Calculated properties

Q: What does r²SCAN on r²SCAN+rVV10 geometries give for a surface O atom (bonded to 2 H and Al; donating an H bond to Cl; 0.1 Å below the adsorbate-free surface's top heavy atom) beside reacted SiMeCl3 (split into CH3Cl2Si (on O) and Cl (with no bond to the surface)) on a-Al2O3 with OH coverage of 7.2 nm⁻² (areal coverage of 0.90 per square nanometer) (remark: one small patch, and a learned potential made the glass; the surface is metastable, as it has a lower form; other products may be lower)?
A: The Bader charge of O (ground state) is -1.39 e and the Bader charge of O (with the core hole, counting its charge) is -0.93 e.

Q: What does r2SCAN give for Te on O's site in beta-Ga2O3 in C2/m (charge 0, on the O site with 3 Ga at 1.84 to 1.94 Å)?
A: The Bader charge of O (one atom 3.1 Å from the defect's centre) is -1.30 e, the Bader charge of O (mean over 2 atoms 3.2 Å from the defect's centre) is -1.30 e, the Bader charge of Ga (one atom 3.2 Å from the defect's centre) is 1.99 e, the Bader charge of O (one atom 3.3 Å from the defect's centre) is -1.28 e and the Bader charge of O (one atom 4.3 Å from the defect's centre) is -1.31 e.

Task: estimate the r2SCAN result for Zr_Si in alpha-quartz silicon dioxide (in the q = 0 charge state).
Answer: Bader charge of O (mean over 4 atoms 1.9 Å from the defect's centre) -1.45 e, Bader charge of Si (one atom 3.2 Å from the defect's centre) 3.22 e, Bader charge of Si (mean over 3 atoms 3.3 Å from the defect's centre) 3.22 e, Bader charge of O (one atom 3.4 Å from the defect's centre) -1.62 e, Bader charge of O (mean over 2 atoms 3.5 Å from the defect's centre) -1.62 e and Bader charge of O (mean over 3 atoms 3.6 Å from the defect's centre) -1.62 e

Q: What does r²SCAN on r²SCAN+rVV10 geometries give for an O atom (bonded to H, and to 2 Ir of the surface) of intact adsorbed OH on bare Ir(111) (coverage 0.98 per nm²)?
A: The Bader charge of O (ground state) is -1.01 e, the Bader charge of O (with the core hole, counting its charge) is -0.83 e and the adsorbate's gain of Bader electrons with the core hole (which overstates the charge transfer) is 0.60.

Q: What does r²SCAN on r²SCAN+rVV10 geometries give for an O atom (in HO2; bonded to H and O, and to Ru of the surface) of reacted O2 (turned into HO2 (with H from the slab, on Ru)) on Ru(0001) with 1 ML of H in fcc sites (areal coverage of 0.99 per square nanometer) (remark: other products may be lower)?
A: The Bader charge of O (ground state) is -0.70 e, the Bader charge of O (with the core hole, counting its charge) is -0.59 e and the adsorbate's gain of Bader electrons with the core hole (which overstates the charge transfer) is 0.79.

Q: What does r²SCAN on r²SCAN+rVV10 geometries give for an O atom (bonded to O and 2 Hf of the surface) of adsorbed atomic O on hydroxylated monoclinic HfO2 (-111) facet with 2.3 terminal OH and 2.3 μ-OH groups per nm² (areal coverage of 0.76 per square nanometer) (remark: less sure, as electrons probably drifted into a level that the hole pulls down)?
A: The Bader charge of O (with the core hole, counting its charge) is -0.35 e and the adsorbate's gain of Bader electrons with the core hole (which overstates the charge transfer) is 0.74.

Task: estimate the r²SCAN on r²SCAN+rVV10 geometries result for a surface O atom (bonded to H and 3 Mg, and to Hf of the adsorbate; donating an H bond to Cl; 0.2 Å above the adsorbate-free surface's top heavy atom; one of 3 alike) beside intact adsorbed HfCl4 on hydroxylated MgO(111) (13.1 bridging OH/nm²) (areal coverage of 1.09 per square nanometer).
Answer: Bader charge of O (ground state) -1.43 e, Bader charge of O (with the core hole, counting its charge) -1.11 e and range of the initial-state O 1s shifts over the like atoms (highest less lowest) 0.08 eV

Q: What does r2SCAN give for the C_O-Al_In complex in cubic indium sesquioxide (charge +2, on the In site with 6 O at 2.13 to 2.23 Å, atom: O with 1 C at 1.29 Å and 2 In at 2.26 to 2.40 Å, 1.3 Å from the defect)?
A: The Bader charge of O (ground state) is -1.29 e and the change in the Bader charge of O (from the perfect crystal) is 0.00 e.

Q: What does r²SCAN on r²SCAN+rVV10 geometries give for an O atom (bonded to Mo, and to Si and Co of the surface; one of 2 alike) of intact adsorbed MoO2Cl2 on adsorbate-free (111) surface of CoSi2 with Si/Co/Si as its top three atomic layers (areal coverage of 0.91 per square nanometer) (remark: partly dissociated, with a bond stretched by over 18%)?
A: The Bader charge of O (ground state) is -1.31 e, the Bader charge of O (with the core hole, counting its charge) is -0.86 e and the adsorbate's gain of Bader electrons with the core hole (which overstates the charge transfer) is 0.69.

Q: What does r²SCAN on r²SCAN+rVV10 geometries give for a surface O atom (bonded to Ga and In, and to Si of the adsorbate; 0.1 Å below the adsorbate-free surface's top heavy atom) beside intact adsorbed SiH3(NMe2) on bare amorphous InGaZnO4 (coverage 0.86 per nm²) (remark: one small patch, and a learned potential made the glass; at best metastable, as a reacted form is lower)?
A: The Bader charge of O (ground state) is -1.39 e and the Bader charge of O (with the core hole, counting its charge) is -0.85 e.

Q: What does r2SCAN give for the V_O-Al_Sn complex in rutile stannic oxide (in the q = +1 charge state)?
A: The Bader charge of O (mean over 2 atoms 3.6 Å from the defect's centre) is -1.27 e, the Bader charge of O (one atom 3.7 Å from the defect's centre) is -1.25 e and the Bader charge of O (one atom 5.1 Å from the defect's centre) is -1.28 e.

Q: What does r²SCAN on r²SCAN+rVV10 geometries give for an O atom (bonded to C and Hf; one of 4 alike) of gaseous tetraisopropoxohafnium (Hf(OiPr)4) (isolated-molecule calculation)?
A: The Bader charge of O (ground state) is -1.26 e and the Bader charge of O (with the core hole, counting its charge) is -0.71 e.